crystal & symmetry & system & functional & result \\
\hline
NbV$_5$Mo$_2$ & #139 & - & PBEsol+DMFT & maximum long-time d-shell magnetic moment in the paramagnetic phase 0.550 μ_B; largest instantaneous d-shell moment m$_{inst}$ 1.974 μ_B \\
Ru2CoNi2Al3 & R3m & - & PBEsol+DMFT & maximum long-time d-shell magnetic moment in the paramagnetic phase 1.739 μ_B; largest instantaneous d-shell moment m$_{inst}$ 1.951 μ_B \\
Zr$_2$TaVGe$_2$ & #71 & - & PBEsol+DMFT & maximum long-time d-shell magnetic moment in the paramagnetic phase 0.211 μ_B; largest instantaneous d-shell moment m$_{inst}$ 1.827 μ_B; quasiparticle mass renormalization 1.111 \\
HfMn$_2$P$_2$ & - & thin film exposing the (100) face, about 8 Å thick, orientation given in the ordered crystal's axes, with rhenium in place of the outermost manganese & PBEsol+DMFT & maximum long-time d-shell magnetic moment in the paramagnetic phase 0.227 μ_B; largest instantaneous d-shell moment m$_{inst}$ 1.822 μ_B; quasiparticle mass renormalization 1.127 \\
TiPd$_4$(110) surface & #87 & 4.4 Å slab & PBEsol+DMFT & maximum long-time d-shell magnetic moment in the paramagnetic phase 0.335 μ_B; largest instantaneous d-shell moment m$_{inst}$ 1.563 μ_B; quasiparticle mass renormalization 1.200 \\
Mn$_2$FeSn & #216 & - & PBEsol+DMFT & maximum long-time d-shell magnetic moment in the paramagnetic phase 2.930 μ_B; largest instantaneous d-shell moment m$_{inst}$ 3.224 μ_B \\
Fe5Si3 & P63/mcm & Cu substituting for Fe (8-fold site), 1 in 20 & PBEsol+DMFT & maximum long-time d-shell magnetic moment in the paramagnetic phase 1.066 μ_B; largest instantaneous d-shell moment m$_{inst}$ 1.986 μ_B \\
MnFe$_2$ZnN & #123 & - & PBEsol+DMFT & maximum long-time d-shell magnetic moment in the paramagnetic phase 2.991 μ_B; largest instantaneous d-shell moment m$_{inst}$ 3.278 μ_B \\
FeGa$_3$ & #136 & Li substituting for Fe (Li$_{Fe}$), on 1 of 8 sublattice sites & PBEsol+DMFT & maximum long-time d-shell magnetic moment in the paramagnetic phase 0.166 μ_B; largest instantaneous d-shell moment m$_{inst}$ 1.654 μ_B \\
Cr2InS4 & I41/amd & Cu substituting for Cr, 1 in 8 & PBEsol+DMFT & maximum long-time d-shell magnetic moment in the paramagnetic phase 3.421 μ_B; largest instantaneous d-shell moment m$_{inst}$ 3.605 μ_B \\
CrCo5As & P4/mmm & - & PBEsol+DMFT & maximum long-time d-shell magnetic moment in the paramagnetic phase 0.387 μ_B; largest instantaneous d-shell moment m$_{inst}$ 2.031 μ_B \\
VNiGe & P21/m & (001) surface, 6.7 Å film & PBEsol+DMFT & maximum long-time d-shell magnetic moment in the paramagnetic phase 0.343 μ_B; largest instantaneous d-shell moment m$_{inst}$ 1.956 μ_B; quasiparticle mass renormalization 1.406 \\
ScFe5Ga7 & Imm2 & - & PBEsol+DMFT & maximum long-time d-shell magnetic moment in the paramagnetic phase 1.725 μ_B; largest instantaneous d-shell moment m$_{inst}$ 2.286 μ_B \\
FeCo$_2$Ga & #225 & Ir substituting for Co (Ir$_{Co}$), on 1 of 16 sublattice sites & PBEsol+DMFT & maximum long-time d-shell magnetic moment in the paramagnetic phase 2.617 μ_B; largest instantaneous d-shell moment m$_{inst}$ 2.813 μ_B \\
TiTaC & #160 & Sn substituting for Ta (Sn$_{Ta}$) (site 1 of 2), on 1 of 8 sublattice sites & PBEsol+DMFT & maximum long-time d-shell magnetic moment in the paramagnetic phase 0.098 μ_B; largest instantaneous d-shell moment m$_{inst}$ 1.574 μ_B \\
CuCrGeS$_4$ & #12 & neutral Ge antisite on the S site (Ge$_{S}$) (next to 1 Cr, 1 Cu and 2 Ge), simulation box of 28 atoms & PBEsol+DMFT & maximum long-time d-shell magnetic moment in the paramagnetic phase 3.317 μ_B; largest instantaneous d-shell moment m$_{inst}$ 3.524 μ_B \\
WMo$_2$VS$_8$ & #156 & Br substituting for S (Br$_{S}$) (site 4 of 8), on 1 of 24 sublattice sites & PBEsol+DMFT & maximum long-time d-shell magnetic moment in the paramagnetic phase 0.456 μ_B; largest instantaneous d-shell moment m$_{inst}$ 1.845 μ_B \\
Co$_2$FeSi & #225 & Li substituting for Fe (Li$_{Fe}$), on 1 of 8 sublattice sites & PBEsol+DMFT & maximum long-time d-shell magnetic moment in the paramagnetic phase 2.547 μ_B; largest instantaneous d-shell moment m$_{inst}$ 2.750 μ_B \\
B1 InP & - & Ni substituting for In (Ni$_{In}$), on 1 of 16 sublattice sites & PBEsol+DMFT & maximum long-time d-shell magnetic moment in the paramagnetic phase 0.048 μ_B; largest instantaneous d-shell moment m$_{inst}$ 1.047 μ_B \\
Hf$_6$NiGa$_2$ & #189 & Zr substituting for Hf (Zr$_{Hf}$) (14-fold site), 16.7% Zr doping & PBEsol+DMFT & maximum long-time d-shell magnetic moment in the paramagnetic phase 0.036 μ_B; largest instantaneous d-shell moment m$_{inst}$ 1.066 μ_B \\
Nb$_4$CrN$_5$ & #87 & - & PBEsol+DMFT & maximum long-time d-shell magnetic moment in the paramagnetic phase 2.635 μ_B; largest instantaneous d-shell moment m$_{inst}$ 2.907 μ_B \\
AgFeZr$_2$F$_{11}$ & #12 & Sb substituting for Zr (Sb$_{Zr}$), on 1 of 4 sublattice sites & PBEsol+DMFT & maximum long-time d-shell magnetic moment in the paramagnetic phase 3.883 μ_B; largest instantaneous d-shell moment m$_{inst}$ 3.898 μ_B \\
Co$_3$Ni(111) surface & #221 & 8.0 Å slab & PBEsol+DMFT & maximum long-time d-shell magnetic moment in the paramagnetic phase 1.092 μ_B; largest instantaneous d-shell moment m$_{inst}$ 1.705 μ_B; quasiparticle mass renormalization 2.716 \\
Cu2Sb2S5 & C2/m & sheet, 1 layer & PBEsol+DMFT & maximum long-time d-shell magnetic moment in the paramagnetic phase 0.030 μ_B; largest instantaneous d-shell moment m$_{inst}$ 0.457 μ_B; quasiparticle mass renormalization 1.014 \\